Simulation summary

At the GAM level, ZrTiSi2O8 (C222) shows a formation energy from the elements of -2.42 eV/atom.

According to SevenNet-0 (machine-learned potential), tetragonal In5AsSb4 (I-4) has a formation energy from the elements of -0.13 eV/atom.

According to LAK, trigonal AlGa3N2P2 (P3m1) (remark: doubtful: it includes the strain energy of another functional's geometry) has a formation energy from the elements of -0.40 eV/atom.

According to r2SCAN+rVV10, cubic ScFe (Pm-3m) has a formation energy from the elements of 0.10 eV/atom.

At the rev-vdW-DF2 level, tetragonal MnFe2Al3 (P4/mmm) shows a formation energy from the elements of -0.33 eV/atom.

According to mBEEF, InGa2Al (R-3m) has a formation energy from the elements of 0.09 eV/atom.

According to r2SCAN, trigonal LaScPd2Ga2 (P-3m1) has a formation energy from the elements of -0.91 eV/atom.

According to PBEsol, orthorhombic V2Co3Ni (Cmmm) has a formation energy from the elements of -0.19 eV/atom.

At the r2SCAN level, orthorhombic Ba2La2AsP (Imma) shows a formation energy from the elements of -1.03 eV/atom.

According to PBEsol, Ca3AlN (Pm-3m) has a formation energy from the elements of -0.55 eV/atom.

At the LDA level, tetragonal CaZn4Te5 (I-4m2) shows a formation energy from the elements of -0.55 eV/atom.

According to rMS-RPBEl, orthorhombic TiW6Ga (Amm2) (remark: doubtful: it includes the strain energy of another functional's geometry) has a formation energy from the elements of 0.02 eV/atom.

At the r2SCAN level, Sr2Cu2Ag (Immm) shows a formation energy from the elements of -0.07 eV/atom.

At the MACE-MPA-0 (machine-learned potential) level, orthorhombic Pb2Sb2O4BrCl (Amm2) shows a formation energy from the elements of -1.43 eV/atom.

According to PET-OMat-S (machine-learned potential), cubic NbIrCo4 (F-43m) has a formation energy from the elements of -0.17 eV/atom.

At the r2SCAN+rVV10+SOC level, monoclinic Tl2Pb2S3 (C2/m) shows a formation energy from the elements of -0.51 eV/atom.

At the PBEsol level, orthorhombic La2AlSi2 (Immm) shows a formation energy from the elements of -0.68 eV/atom.

At the rVV10 level, orthorhombic W2TiMoSe8 (Pmm2) shows a formation energy from the elements of -0.59 eV/atom.

According to r2SCAN+D3(BJ), monoclinic MgZn3Se2STe (Pm) (remark: doubtful: it includes the strain energy of another functional's geometry) has a formation energy from the elements of -0.93 eV/atom.

According to SevenNet-l3i5+D3(BJ) (machine-learned potential), Cd6SeS3Te2 (C2) has a formation energy from the elements of -0.54 eV/atom.

At the PET-OMat-S (machine-learned potential) level, triclinic BeZnGe2P2As2 (P1) shows a formation energy from the elements of -0.20 eV/atom.

According to r2SCAN, tetragonal ScTaO4 (I4_1md) has a formation energy from the elements of -3.46 eV/atom.

At the MACE-MPA-0 (machine-learned potential) level, orthorhombic ReRh2 (Immm) shows a formation energy from the elements of -0.11 eV/atom.

At the PET-MAD-S 1.6+D3(BJ) (machine-learned potential) level, monoclinic Be2Cd2Se3S (Cm) shows a formation energy from the elements of -0.84 eV/atom.